(V_N + H) near the interface of polar-oriented GaN with overlying SiO2, 1.3 Å into the GaN from interface 1, the Ga face, (0001), of GaN against SiO2 by HSE06 (remark: one site in one model; one charge is only metastable; the passivant doesn't stay bonded at the defect; includes a wider rearrangement of the stack; its depth differs with its charge; this method missed its lab check) → transition level above valence band of GaN (0/-1) 4.32 eV, transition level above valence band of GaN (0/-2) 3.82 eV
tetragonal Al2SbAs (P-4m2), Al-site Ag (Ag_Al), an ordered alloy, with the pure elements as reservoirs by rev-vdW-DF2 with HSE06 band edges (remark: not checked against measurements) → formation energy with Fermi level in mid gap 2.05 eV, most stable charge with Fermi level in mid gap -1 e